DFT results

Within DFT (PBEsol), B at interstitial positions of the Σ5 (210)[001] symmetric tilt grain boundary in fcc Cu (GB coverage of one B atom per 0.14 nm², uniaxial strain along the GB normal at 0 K with no lateral strain, 30-site bicrystal supercell, shortest dimension 3.6 Å, 12 Å between GBs, zero strain at the solute-free bicrystal length, positive in tension) (remark: not fully relaxed) is found to have an axial stress at an applied strain of 29.25% of 15.3 GPa and an axial stress at an applied strain of 30% of 15.2 GPa.

Zr substituting for Ni at the Σ5 (310)[001] symmetric tilt grain boundary in CsCl-type NiAl (one Zr atom per 0.52 nm² of boundary, pulled along its normal at 0 K with the lateral lattice held, 112-site bicrystal 5.7 Å across at its narrowest with boundaries 13 Å apart, strain counted from the clean bicrystal's length, tension positive) was studied in DFT (r2SCAN), where its axial stress at an applied strain of 0% equals -5.1 GPa, its axial stress at an applied strain of 3% equals 2.2 GPa, its axial stress at an applied strain of 6% equals 7.7 GPa, its axial stress at an applied strain of 9% equals 12.2 GPa, its axial stress at an applied strain of 12% equals 15.8 GPa and its axial stress at an applied strain of 15% equals 18.2 GPa.

a perfect crystal of bcc Mo (pulled normal to (332) at 0 K with the lateral lattice held and no shear, in its smallest cell, which allows no slip, tension positive) was studied in DFT (r2SCAN), where its axial stress at an applied strain of 34.5% equals 45.8 GPa, its axial stress at an applied strain of 35.25% equals 45.7 GPa, its axial stress at an applied strain of 36% equals 45.7 GPa, its axial stress at an applied strain of 39% equals 45.2 GPa and its axial stress at an applied strain of 42% equals 44.6 GPa.

tin substituted into the Σ9 (221)[1-10] symmetric tilt grain boundary of fcc gold (GB coverage of one Sn atom per 0.51 nm², uniaxial strain along the GB normal at 0 K with no lateral strain, 76-site bicrystal supercell, shortest dimension 5.8 Å, 13 Å between GBs, zero strain at the solute-free bicrystal length, positive in tension) was studied in RPBE (remark: not fully relaxed), where its axial stress at an applied strain of 11.25% equals 4.0 GPa, its axial stress at an applied strain of 15% equals 4.0 GPa and its axial stress at an applied strain of 18% equals 4.0 GPa.